DFT results

## the aqueous oxidation of the Si-H bond of SiH2(CH3)-H (a cluster model of hydrogen-rich SiC or SiCO) by HO2⁻, 3 further explicit waters, etchant at 1 mol/L, multistep oxidation
ωB97M-V/SMD//B3LYP-D4 results
remark: this method missed its lab check; the change with temperature is unreliable
effective activation Gibbs energy at 80 °C (maximum rise above the lowest preceding minimum, reactants included): 96.2 kJ mol⁻¹
log10 of the per-bond transition state theory rate in s⁻¹ at 80 °C in 1 M etchant: -1.4

## a-InGaZnO (In:Ga:Zn = 5:1:6), O atom (neighbours Ga at 1.82 Å (which has 4 O), In at 2.07 Å (5 O), In at 2.13 Å (5 O); 3.49 Å from the defect) at an O vacancy holding one H (charge +1; as H on metal; the missing O was bonded to 2 In and 2 Zn; nearest metals Zn at 1.7 Å, In at 2.0 Å, In at 2.6 Å, Zn at 2.8 Å and Zn at 3.0 Å)
HSE06 on r²SCAN geometries results
remark: such values missed their lab check; a learned potential made the glass
¹⁷O NMR quadrupolar coupling parameter C_Q: 3.83 MHz
asymmetry ηQ of the quadrupole coupling tensor: 0.70

## NbC in No. 225, vacancy-mediated silicon diffusion, occupying the Nb lattice site, associated with a missing Nb atom
RPBE on r²SCAN geometries results
remark: the same calculation in r2SCAN missed its lab check; the ideal crystal is unstable in this method
Ea for diffusion at constant cv: 3.65 eV

## Ru(0001), with a quarter layer of O in hcp hollows (2×2), band of the skeletal bend at C bonded to three C, Pt and Ru (mixed with the rock of CH2 bonded to C and Ru; skeletal bend at CH bonded to two C and Pt; the 4th highest in wavenumber of 4 such; one mode per cell) at the reacting site after the step Pt(MeCp)Me3 → C9H15Pt* + H* (Pt(MeCp)Me3 dissociates at a C-H bond of the ring's methyl), 1.0 nm² cell
rev-vdW-DF2 results
remark: not checked against measurements; the product may have lower forms
integrated IR absorption intensity per cell, polarised along the surface normal: 3.0 km/mol

## HfZrO4 in No. 7, yttrium–fluorine complex (YZr–FO), polar orthorhombic phase, Hf and Zr in alternate (001) planes, charge +1, spin 1/2, on the O site with 1 Hf and 2 Zr at a mean 2.11 Å, about C1 symmetry, nucleus: O with 2 Hf at 2.12 to 2.17 Å, 1 Y at 2.37 Å and 1 O at 2.39 Å, with the most spin
DD-PBE0 on HSE06 geometries results
remark: a lower, rearranged state exists
¹⁷O isotropic hyperfine coupling constant: -45.4 MHz
anisotropic part b of the ¹⁷O hyperfine interaction (A∥ = a_iso + 2b): -100 MHz
eQV_zz/h at the ¹⁷O nucleus: -10.9 MHz
integrated spin magnetization in the atom's Voronoi volume: 0.645 electrons

## (101) facet of SiO2 (α-cristobalite) terminated by NH2 at an areal density of 4.9 nm⁻², band of the rock of NH2 bonded to Si (mixed with the motion of the slab's own bonds; 7 modes per cell) at the reacting site before the step N-H* + HfCl4 → N-HfCl3* + HCl, lateral cell size 1.6 nm²
r²SCAN+rVV10 results
remark: one of several forms of this termination
contribution of the assigned motion to the band: 75 %

## theta-Al2O3, nitrogen–fluorine complex (NO–FO), charge +1, spin 1/2, on the O site with 3 Al at a mean 1.83 Å and the O site with 3 Al at a mean 1.79 Å, about C1 symmetry, nucleus: F with 2 Al at 1.80 to 2.09 Å, part of the defect, 2.79 Å from the atom with the most spin
HSE06 hybrid DFT results
remark: in a test radical the isotropic part was over 25% off the all-electron value
isotropic part of the fluorine-19 hyperfine coupling: 6.45 MHz
anisotropic ¹⁹F hyperfine constant b (A∥ = a + 2b): 7.69 MHz

## an α-In2Se3-type monolayer of In2SSe2 (S-In-Se-In-Se from the bottom), the polar form is the one with its fourfold metal below, in a form that is polar, but stacked as AbBaC, on its own relaxed lattice
r²SCAN+rVV10 results
remark: not checked against measurements
energy measured from that of the polar configuration: 3.49 meV per 5-atom cell

## interstitial hydrogen in amorphous gallium tin oxide (Ga:Sn = 1:1), mean across sites
HSE06 + transition-state theory with r²SCAN prefactors results
remark: a learned potential made the glass; not checked against measurements; in r2SCAN it would probably ionise first at some sites
order of magnitude (log10) of the per-second rate of the lowest-barrier H hop among the metals at 100 °C, charge state -1: -2.8
order of magnitude (log10) of the per-second rate of the lowest-barrier H hop among the metals at 250 °C, charge state -1: 1.7
order of magnitude (log10) of the per-second rate of the lowest-barrier H hop among the metals at 400 °C, charge state -1: 4.1

## La3Rh4Ge4 in No. 71, structure optimized with r2SCAN, axes chosen so that c > b > a
LAK + Boltzmann transport with a constant mean free path results
remark: not checked against measurements
transverse orbital magnetoresistance ratio averaged over three axes for field times mean free path of 100 T nm: 2.3 %
transverse orbital magnetoresistance ratio averaged over three axes for field times mean free path of 1000 T nm: 60 %
three-axis-averaged longitudinal orbital magnetoresistance at Bλ = 100 T·nm: 0.46 %
three-axis-averaged longitudinal orbital magnetoresistance at Bλ = 1000 T·nm: 9.1 %

## baddeleyite (ZrO2), yttrium–carbon complex (YZr–CO), lowest-energy structure taken separately for each charge
DD-r²SCAN results
remark: not checked against measurements
transition level (0/2+) above Ev: 3.55 eV
pressure coefficient of the (+2/0) charge transition level with respect to the valence band edge: 26 meV/GPa
pressure derivative of the (+2/0) level depth below the conduction-band minimum: -24 meV/GPa

## clean Mo(110) surface, band of the Si-H stretch of SiH bonded to four Mo (one mode per cell) at the reacting site after the step SiH3* → SiH2* + H* (earlier: SiH4 dissociates at its bond to H), lateral cell size 1.1 nm²
r²SCAN+rVV10 results
remark: such values missed their lab check in r2SCAN+rVV10; the product may have lower forms
harmonic vibrational wavenumber ν̃: 2182 1/cm
anharmonicity-corrected wavenumber (Morse model): 2102 1/cm
ν̃_harm with H replaced by ²H: 1571 1/cm